{"formula": "VCr3Si4", "sg": "R3, no. 146", "case": "+1.6% (0001) biaxial strain", "xc": "DFT (PBEsol)", "unit cell dimension a [Å]": 6.565, "cell length c [Å]": 7.903, "density [g/cm3]": 5.393, "average nearest-neighbor distance [Å]": 2.322, "minimum distance from Si to its nearest neighbors [Å]": 2.308, "largest Si–ligand distance in the first coordination shell [Å]": 2.901}